CTe₂ (space group R3̄c)
functional: r2SCAN+D3(BJ)
atomic volume: 35 Å3/atom

LiRhSi₂ (space group P4/nmm)
functional: DFT-PBEsol
atomic volume: 14 Å3/atom

FePb₂C₆As₆ (space group P3̄1m)
functional: r2SCAN+rVV10
atomic volume: 21 Å3/atom

AlGaS2Te (space group P43)
functional: PET-MAD-S 1.6 (machine-learned potential)
atomic volume: 26 Å3/atom

HfZrPt12In2 (space group I4/mmm), +4.5% biaxial strain in the (110) plane
functional: DFT-PBEsol
atomic volume: 16 Å3/atom

Zr₆MnSn₂ (space group P6̄2m), external pressure of 6 GPa
functional: PET-OMat-S (machine-learned potential)
atomic volume: 20 Å3/atom

Cu₂SiSe₄ (space group I4̄2m)
functional: DFT (r2SCAN)
atomic volume: 22 Å3/atom

PbSi₈C (space group R3m)
functional: DFT (LDA)
atomic volume: 19 Å3/atom